Crystal, Space group, Functional, Result
Al8Cu4Tm, I4/mmm, r²SCAN, shear modulus μ 73.2 GPa; E-modulus 181 GPa; Poisson coefficient 0.24; mass per unit volume 5.50 g/cm^3; inverse volume compressibility 115 GPa; universal anisotropy 0.04
Ag5Ga3, P-4m2, r²SCAN, CIE L* 88; CIELAB red-green coordinate a* 0.00; CIELAB b* -1; C*ab 1
La6PdZn5, Cmmm, r²SCAN, "resistivity × MFP, worst axis 21.9 ×10⁻¹⁶ Ω m²"
CaZnGe2O6, C2/c, r²SCAN, energy separation ΔE to the next valence band 0.00 eV